Computed values

Task: estimate the PBE+D3 result for the (11-20) surface of 2H-SiC (P63mc) (9.2 Å film, hydrogen-capped) (remark: doubtful: it includes the strain energy of another functional's geometry).
Answer: γ (relative to bulk and molecular H₂) 0.126 J m⁻²

Task: estimate the PET-OMAD-S (machine-learned potential) result for the (11-20) surface of SiGe (P3m1) (4.0 Å film, hydrogen-capped).
Answer: γ (relative to bulk and molecular H₂) 0.214 J m⁻²